Simulation summary

Q: What does r2SCAN meta-GGA give for a Zn atom (bonded to 4 O; 3.28 Å from the defect) at interstitial H (charge -1; as H on metal; nearest metals In at 1.8 Å, In at 2.0 Å, Ga at 2.8 Å, Zn at 3.3 Å and Zn at 3.4 Å) in amorphous mixed oxide of indium, gallium and zinc in the atomic proportions 4:2:3 (remark: not checked against measurements; a learned potential made the glass; usually not the lowest form at this charge; includes a lasting rearrangement of the glass; without the cell's charged background, about 0.2 eV higher per unit of positive charge; with the core hole its sign may differ)?
A: The ΔE_B(Zn 1s, initial state) with respect to the pristine-film Zn average is -0.04 eV and the defect-induced initial-state shift in the Zn 1s binding energy of the same atom is -0.56 eV.

Task: estimate the r2SCAN meta-GGA result for tetragonal Au2CaSi2 (I4/mmm) (at the r2SCAN equilibrium geometry).
Answer: ρλ along the a axis at constant λ 16.3 ×10⁻¹⁶ Ω m², product of bulk resistivity and electron mean free path for current along c, with constant mean free path 12.8 ×10⁻¹⁶ Ω m² and ρ·λ (constant-MFP model, with ρ taken as 3/Tr σ) 14.9 ×10⁻¹⁶ Ω m²

Q: What does ωB97M-V//ωB97X-D3(BJ) give for the reactant complex of the gas-phase reaction Hf(CH3O)3Cp + Si(NH2)4 → Hf(CH3O)3(NH2) + Si(NH2)3(cyclo[CHCHCHCHCH]) (singlet; second reactant: a molecular model of an amino group; surface modeled: silicon nitride) (remark: not checked against measurements)?
A: The ΔH_298 with respect to the isolated reactants is -59.2 kJ mol⁻¹.

Q: What does RPBE//rev-vdW-DF2 give for SiClCH3 bound to the Si-terminated (210) face of TiSi (unit cell with b < c < a) (remark: the same calculation in rev-vdW-DF2 missed its lab check)?
A: The energy of formation from CH4(g), SiH4(g), HCl(g) and H2(g) is -0.55 eV.

Task: estimate the rev-vdW-DF2 result for AlH2Cl* on Mo(110) (remark: some starts fell apart, so it may be short-lived).
Answer: smallest bond length between Al of the adsorbate and Mo of the surface 2.64 Å, smallest bond length between H of the adsorbate and Mo of the surface 1.83 Å, internal Al-Cl bond length of the adsorbate 2.11 Å and maximum Al-H bond length within the adsorbate 1.84 Å

Q: What does r²SCAN ΔSCF give for a Ge dopant on a Si site (Ge_Si) in orthorhombic Si2N2O (Cmc2_1) (charge 0, atom: N with 2 Si at 1.72 Å and 1 Ge at 1.81 Å, 1.8 Å from the defect) (remark: such values missed their lab check)?
A: The N 1s binding energy shift with respect to the pristine bulk is 0.06 eV, the N 1s initial-state CLS vs. defect-free bulk is 0.25 eV and the final-state term of the N 1s CLS (referenced to the defect-free bulk) is -0.19 eV.

Task: estimate the r²SCAN on r²SCAN+rVV10 geometries result for a free-standing (101) film of 3 cation layers cut from anatase (I41/amd) TiO2 (bare) (remark: not checked against measurements).
Answer: surface energy per unit area (mean of both faces) 0.65 J m-2 and absolute difference in E_vac between the top and bottom surfaces 0.00 eV

Q: What does HSE06 on r²SCAN geometries give for a Zn atom (bonded to 5 O; 3.89 Å from the defect) at an O vacancy holding one H (charge +1; as H on metal; the missing O was bonded to 1 In, 1 Ga and 2 Zn; nearest metals Zn at 2.1 Å, Ga at 2.1 Å, In at 2.1 Å, Zn at 2.3 Å and Zn at 3.3 Å) in glassy InGaZnO4 (remark: such values missed their lab check; a learned potential made the glass)?
A: The ⁶⁷Zn quadrupolar coupling constant C_Q is -17.3 MHz.

Q: What does r²SCAN+rVV10 give for the reaction Mg-O + H2O → Mg-OH + H-O of one molecule with one Mg-O bond in MgAl2O4 with an amorphous structure (lowest located in a site search for this bond type) (remark: this method missed its lab check on reaction energies; a learned potential made the glass; the search is unsure in glasses with a metal; includes a lasting rearrangement of the glass)?
A: The energy of reaction from the separated gas molecule and glass, negative when energetically favored is -1.00 eV.

Q: What does transition-state theory on rev-vdW-DF2//r²SCAN+rVV10 give for the reaction O-H* + SiH2(NEt2)2 → O-SiH2(NEt2)* + HNEt2 (SiH2(NEt2)2 = bis(diethylamino)silane) at a full inhibitor layer of (dimethylamino)trimethylsilane (bound by SiMe3(NMe2) + H* → SiC3H9* + C2H7N; 0.7 per nm²) on methylated a-SiO2 representing SiOCH, with surface densities of 2.8 nm⁻² for Si-CH3 and 1.4 nm⁻² for OH (A = 1.45 nm², P = 10 Pa) (remark: not checked against measurements; a higher saddle may lie on the way; an unconfirmed saddle; one patch of a glass that a learned potential made; the slab may have a lower form; with estimated vibrations)?
A: The Arrhenius activation energy E_a with the adsorbed state as initial state, T = 250 °C is 1.07 eV, the log10 k_fwd (k_fwd in s⁻¹, adsorbed reactant) at 250 °C is 1.2 and the log10 of the reaction probability at 250 °C is -11.9.

Task: estimate the r²SCAN+rVV10 result for CF3COOH adsorbed on amorphous Si3N4 with 4.3 NH2 and 4.3 NH per nm² (coverage 0.86 per nm², intact) (remark: not checked against measurements; one small patch, and a learned potential made the glass; the surface is metastable, as it has a lower form; at best metastable, as a reacted form is lower in r2SCAN+rVV10).
Answer: adsorption energy (negative if bound) -1.04 eV

Task: estimate the HSE06 hybrid DFT result for V_Si near the interface of SiO2 on the polar faces of 4H-SiC (0.7 Å into the 4H-SiC from interface 1, the Si face, (0001), of 4H-SiC against SiO2, at a site bonded to 3 C + 1 O) (remark: one site in one model; the defect moves or rebonds away from this site).
Answer: total spin magnetisation in charge state 0 0.00 Bohr magnetons and shortest C-C distance across the vacancy in charge state 0 1.59 Å

Q: What does harmonic transition-state theory on r²SCAN+rVV10//rev-vdW-DF2 give for *SiH2OCH(CH2N(CH3)2)(CH3) dissociation to *dmap + *SiH2 on the Ni termination of δ-Ni2Si(100) (unit cell with b < a < c) (dmap: 1-dimethylamino-2-propoxide) (remark: the same calculation in rev-vdW-DF2 missed its lab check on barriers; a much lower path may exist)?
A: The log10 of the forward rate constant in s⁻¹ at 200 °C is 0.9, the log10 of the forward rate constant in s⁻¹ at 300 °C is 3.0, the log10 of the forward rate constant in s⁻¹ at 400 °C is 4.5 and the log10 of the reverse rate constant in s⁻¹ at 300 °C, per site at unit coverages is 5.9.

Q: What does ωB97X-D3(BJ) give for gaseous GaHF⁺ (singlet, cation of: fluorohydridogallium)?
A: The Hirshfeld charge of the gallium atom is 1.11 e, the Hirshfeld charge of the hydrogen atom is 0.07 e and the Hirshfeld charge of the fluorine atom is -0.17 e.

Task: estimate the rev-vdW-DF2 result for Ta((CH3)3CN)(N(CH3)2) adsorbed on N-terminated ε-TaN(10-11).
Answer: smallest bond length between Ta of the adsorbate and N of the surface 2.20 Å, nearest-neighbor distance from adsorbate Ta to surface Ta 2.77 Å, smallest bond length between N of the adsorbate and Ta of the surface 2.02 Å, longest intra-adsorbate C-C bond length 1.54 Å, maximum Ta-N bond length within the adsorbate 2.20 Å and maximum C-N bond length within the adsorbate 1.49 Å

Q: What does r2SCAN meta-GGA give for C_i migration in cubic Y2O3 (Ia-3) (path: the lowest for long-range travel, charge +4) (remark: a rival form or path lies close; not checked against measurements)?
A: The lowest eigenvalue of the saddle-point elastic dipole tensor relative to the orientation-averaged ground state (positive for lattice expansion) is -10.4 eV, the intermediate principal component of the activation elastic dipole, saddle point minus orientation-averaged ground state (positive if it expands the crystal) is 0.2 eV and the largest principal value of the saddle-point elastic dipole tensor relative to the orientationally averaged ground-state dipole tensor (positive for lattice expansion) is 1.4 eV.

Task: estimate the transition-state theory with Eckart tunneling on CCSD(T)//ωB97X-D3(BJ) result for the gas-phase silylation Ga(CH3)3 + SiH4 → Ga(SiH3)(CH3)2 + CH4 (remark: not checked against measurements; its basis overbinds saddles with such heavy atoms, so the barrier is probably too low).
Answer: log10 k_HPL at 100 °C (k in cm³/molecule/s) -33.0, log10 k_HPL at 200 °C (k in cm³/molecule/s) -28.8, log10 k_HPL at 300 °C (k in cm³/molecule/s) -25.9 and log10 k_HPL at 400 °C (k in cm³/molecule/s) -23.9

Task: estimate the transition-state theory on r²SCAN+rVV10 result for bis(2,4-dimethylpentadienyl)ruthenium adsorbed on a full inhibitor layer of butanethiol (bound by BuSH → C4H9S* + ½ H2; 5.7 per nm²), less one molecule per cell, on bare Ru(0001) slab (A = 1.57 nm², P = 10 Pa) (remark: not checked against measurements; with estimated vibrations).
Answer: lg θ_eq for molecular adsorption at 250 °C, with no reactions considered -9.4

Q: What does HSE06 hybrid DFT give for a W dopant on a Ge site (W_Ge) in zinc blende GeSi (F-43m) (chemically ordered model, uncharged defect, 2 unpaired e⁻) (remark: from a small supercell, whose images affect the defect strongly)?
A: The interatomic separation r(W-Si) for the 4 Si atoms closest to W is 2.44 Å and the W–Si stretching force constant for the 4 nearest Si neighbors is 10.4 eV/Å².

Task: estimate the rev-vdW-DF2//r²SCAN+rVV10 result for the etch step Cl2(g) → Cl (on 1 Hf and 1 O) + Cl (on 1 Hf) (Cl2 breaking its Cl-Cl bond) on adsorbate-free amorphous HfO2 (simulation cell with a 1.19 nm² cross-section parallel to the surface) (remark: not checked against measurements; one patch of a glass that a learned potential made).
Answer: activation energy from the adsorbed state 0.09 eV, E_TS relative to the separated reactants -0.64 eV and transition-state energy relative to the final state, E_TS − E_FS 0.58 eV

Task: estimate the HSE06 hybrid DFT result for a vacancy of Si next to interstitial O in 4H-SiC (P63mc) (4H polytype, charge -1, spin 1/2, on the hexagonal site of Si, about Cs symmetry, nucleus: Si with 4 C at 1.82 to 1.89 Å, 1.82 Å from the atom with the most spin, mean of 2 alike) (remark: the isotropic part lacks core polarization).
Answer: ²⁹Si principal hyperfine coupling constant (smallest in magnitude) 31.1 MHz, ²⁹Si A-tensor principal component of second-largest magnitude 31.8 MHz and ²⁹Si A-tensor eigenvalue of greatest magnitude 33.7 MHz

Q: What does CCSD(T)//ωB97X-D3(BJ) give for the gas-phase dissociative ionization e⁻ + NbMe4 → NbMe3⁺ + CH3 + 2 e⁻ (remark: not checked against measurements)?
A: The minimum energy thermochemically required for the reaction at 0 K is 9.32 eV.

Task: estimate the rev-vdW-DF2//r²SCAN+rVV10 result for the reaction Be (adatom) + Ga (top layer) → Be (top layer) + Ga (adatom) (an adatom's exchange into the top layer) on clean (11-20) surface of GaN (cell cross-section 1.14 nm² parallel to the surface) (remark: not checked against measurements).
Answer: activation energy E_a 0.67 eV and reverse barrier height E_b,rev 2.69 eV

Q: What does r²SCAN+rVV10 give for polar orthorhombic HfO2 (space group Pca2_1) with 6.25% of the cations replaced by La and 3.12% of the anions replaced by F (stress-free, single Hf30La2O62F2 special quasirandom structure, collective polarization reversal through the nonpolar tetragonal intermediate) (remark: this method missed its lab check; the tetragonal structure is distorted; real films switch at far lower fields)?
A: The intrinsic coercive field for forward switching, from the steepest slope of the energy path is 15.8 MV/cm and the intrinsic E_c from the steepest slope of the path (backward) is 14.9 MV/cm.

Q: What does BEEF-vdW on rescaled rev-vdW-DF2 geometries give for Al in place of one Co atom 4.1 Å below the Al/Co-terminated CoAl(110) surface (remark: the same calculation in rev-vdW-DF2 missed its lab check on pure metals)?
A: The formation energy of substitutional Al on the Co site, referenced to solid Al and ferromagnetic solid Co is 1.71 eV.

Q: What does ωB97M-V//ωB97X-D3(BJ) give for gaseous Ru(EtCp)Me(CO) (name: carbonyl(ethylcyclopentadienyl)(methyl)ruthenium)?
A: The Ru(4d) character of the attached electron's orbital at the anion's equilibrium geometry is 58 %, the C(2p) character of the attached electron's orbital at the anion's equilibrium geometry is 30 % and the RMS orbital radius of the additional electron in the relaxed negative ion is 1.8 Å.

Task: estimate the r2SCAN meta-GGA result for an O atom (bonded to 4 In; 2.59 Å from the defect) at an O vacancy (charge +2; the missing O was bonded to 4 In; nearest metals In at 2.3 Å, In at 2.3 Å, In at 2.3 Å, In at 2.5 Å and In at 3.3 Å) in indium zinc oxide (amorphous, 1 In per 1 Zn) (remark: such values missed their lab check; a learned potential made the glass; the structure isn't a minimum in HSE06; includes a lasting rearrangement of the glass).
Answer: C_Q(¹⁷O) 4.14 MHz and EFG asymmetry parameter η 0.49

Task: estimate the ωB97M-V//ωB97X-D3(BJ) result for an intermediate of the gas-phase addition MoOCl4 + BH3 → MoH(BH2O)Cl4 (singlet, with both the old and the new bonds) (remark: not checked against measurements).
Answer: ΔH_298 with respect to the isolated reactants -27.6 kJ mol⁻¹

Q: What does B3LYP-D4/C-PCM with no outer waters give for aqueous [Fe(C7H6N2)(OH)(H2O)4]²⁺ (octahedral, sextet, ligand bound by 1 ring N, protonated at ring N; ligand, in any protonation state: benzimidazole)?
A: The bond length r(O-H) at the H bearing the most positive charge is 0.972 Å, the zero-point energy (ZPE) is 611.0 kJ mol⁻¹ and the iron coordination number (CN) is 6.

Q: What does rev-vdW-DF2//r²SCAN+rVV10 give for the etch step (*Ge)(*Si)(*SiH)SiH + HCl(g) → (*Si)(*SiH)SiHCl + *GeH (HCl breaking the Si-Ge back bond; Ge in place of one of the site's Si neighbours) on dimer-reconstructed Si(100)-(2×1) surface with each dimer atom capped by one H (simulation cell with a 1.18 nm² cross-section parallel to the surface) (remark: not checked against measurements)?
A: The E_ads before reaction (negative = bound) is -0.17 eV and the product energy with respect to the separated reactants is -0.04 eV.

Task: estimate the r²SCAN+rVV10 result for the reaction AlHMe2 → AlMe2* + H* (dissociative adsorption) on unpassivated Rh(111) surface (cell cross-section 0.99 nm² parallel to the surface) (remark: r2SCAN+rVV10's magnetism here may be an artefact; the saddle covers only a later part of the step).
Answer: net charge of the reacting Rh atom from Bader analysis of the transition state -0.46 e, net charge of the reacting Al atom from Bader analysis of the transition state 2.22 e and net charge of the reacting H atom from Bader analysis of the transition state -0.14 e

Q: What does harmonic transition-state theory on RPBE//rev-vdW-DF2 give for CH3NHCH2* → CH3NHCH* + H* on Ni(111)?
A: The log10 of the forward rate constant in s⁻¹ at 200 °C is 7.4, the log10 of the forward rate constant in s⁻¹ at 300 °C is 8.4, the log10 of the forward rate constant in s⁻¹ at 400 °C is 9.1 and the log10 of the reverse rate constant in s⁻¹ at 300 °C, per site at unit coverages is 7.9.